First-principles data

Calculations on a (100)-oriented surface of tetragonal Cs2MoOF5 (I4mm) (film 6.4 angstroms in thickness) with HSE06 yield a calculated E_gap of 3.38 eV. Calculations on Bi substituting for Te in PdTe (R3m) (16.7% Bi) with HSE06 yield a N(E) within ~0.4 eV of EF of 0.287 states/eV per atom. With HSE06, we obtain for a neutral Y vacancy (V_Y) (6-fold site) in hexagonal YNi2Al3 (P6/mmm) (36 atoms/cell) a N(E) within ~0.4 eV of EF of 0.326 states/eV per atom. Calculations on a substitutional Zn impurity at the Al site (Zn_Al) in tetragonal SrTaIr2Al (I-4m2) (1-in-5 replacement) with PBEsol yield a N(E) within ~0.4 eV of EF of 0.698 states/eV per atom. With PBEsol, we obtain for a neutral As vacancy (site 3 of 4) in InGa2As3 (P1) (36-atom cell, from the pure elements) (remark: doubtful) a formation energy of 2.65 eV. Calculations on a neutral Sb vacancy (V_Sb) in tetragonal Ga4As3Sb (I-42m) (40-atom supercell, referenced to the pure elements) with r2SCAN yield a formation energy of 3.51 eV. With r²SCAN+D3(BJ)-ATM, we obtain for a substitutional In impurity at the Ge site (In_Ge) in monoclinic Li2ZnGeS4 (Pc) (1-in-4 replacement) a substitution energy of 1.05 eV. With r²SCAN+SOC, we obtain for a (10-10)-oriented surface of hexagonal Sc3Pt3CuGe2 (P-62m) (film 5.7 angstroms in thickness) a vacuum work function of 3.88 eV. Calculations on a neutral Ge vacancy (V_Ge) in tetragonal BaAu2GeSn (P4/nmm) (30 atoms/cell) with r2SCAN yield an average outward movement of the atoms coordinating the defect site of 0.025 Å and a max. displacement of host atoms of 0.383 Å. Calculations on a substitutional Sb impurity at the Sn site (Sb_Sn) in tetragonal SrLa2Sn2 (P4/mbm) (1-in-12 replacement) with r²SCAN+rVV10 yield a substitution energy of -1.00 eV. Calculations on a substitutional Cd impurity at the Mo site (Cd_Mo) (4-fold site) in β′-MoO3 (P2_1/c) (1-in-8 replacement) with PBEsol yield a cell parameter a of 7.530 Å, a unit-cell parameter b of 7.729 Å, a unit cell dimension c of 10.94 Å, a ⟨dNN⟩ (dopant site, 4-fold coordination) of 2.137 Å and a lattice volume change on a per-atom basis of 4.952 %. With PBEsol, we obtain for the (11-20) surface of LaSc2NO2 (P-3m1) (9.7 Å film) a surface energy of 2.01 J m⁻². Calculations on a neutral Te antisite on the Se site (Te_Se) (site 2 of 2) in a sheet of ReSeTe (36 atoms/cell) with r2SCAN yield a calculated widest DOS gap near the Fermi level EF of 1.169 eV and a calculated electronic gap between occupied and empty levels of 1.169 eV. With PBEsol, we obtain for a substitutional Cd impurity at the Al site (Cd_Al) in rhombohedral ScCr2AlS6 (R3) (1-in-4 replacement) a total spin magnetic moment of the cell of 23 μ_B and a largest on-site spin moment of 2.670 μ_B. Calculations on the (110) surface of FeNi5 (P4/mmm) (5.2 Å film) with r²SCAN+rVV10 yield a N(E) within ~0.2 eV of EF of 1.121 states/eV per atom, a degree of spin polarisation around EF of -74.13 % and a largest on-site spin moment of 3.307 μ_B. Calculations on monoclinic Ga7P4As3 (Cm) with TPSSh yield a calculated widest DOS gap near the Fermi level EF of 1.871 eV and a calculated electronic gap between occupied and empty levels of 1.871 eV. Calculations on a substitutional Au impurity at the Cd site (Au_Cd) in chalcopyrite CdSiAs2 (1-in-10 replacement) with HSE06 yield a calculated widest DOS gap near the Fermi level EF of 0.823 eV, a calculated electronic gap between occupied and empty levels of 0.122 eV, a total spin magnetic moment of the cell of 1 μ_B and a largest on-site spin moment of 0.158 μ_B. Experiment gives undoped CdSiAs2 (I-42d) a band gap of 1.6 eV. With PBEsol, we obtain for tetragonal TaVPd6 (P4/mmm) (remark: doubtful: the average over energy may be far from the value at the Fermi level itself, and can even change the other way) a degree of spin polarisation around EF of 80.55 %. Calculations on orthorhombic Nb5Ru6Pt (Immm) with SevenNet-0 (machine-learned potential) yield an average volume per atom of 15.9 Å³/atom. Calculations on a substitutional Ti impurity at the Zr site (Ti_Zr) (14-fold site) in orthorhombic Zr3AlN (Cmcm) (1-in-18 replacement) with optPBE-vdW yield a N(E) within ~0.4 eV of EF of 0.652 states/eV per atom. Calculations on a (110)-oriented surface of monoclinic Tl2ReCl2Br4 (C2/m) (film 17.2 angstroms in thickness) with HSE06 (remark: not the ground state) yield a surface energy of 0.03 J m⁻². Calculations on a (11-20)-oriented surface of trigonal BaZn2Sb2 (P-3m1) (film 9.1 angstroms in thickness) with r²SCAN+D3(BJ)-ATM yield a calculated smallest direct gap of 1.077 eV. Calculations on a neutral Zr vacancy (site 1 of 3) in Zr3Ta3Al2C4 (P3m1) (36-atom cell, from the pure elements) with PET-OMat-S (machine-learned potential) yield a formation energy of 4.86 eV. Calculations on a neutral F vacancy (site 3 of 3) in TiGaF5 (C2/c) (28-atom cell) with HSE06 yield a calculated widest DOS gap near the Fermi level EF of 1.883 eV, a calculated electronic gap between occupied and empty levels of 0.309 eV, a total spin magnetic moment of the cell of 1 μ_B and a largest on-site spin moment of 0.399 μ_B.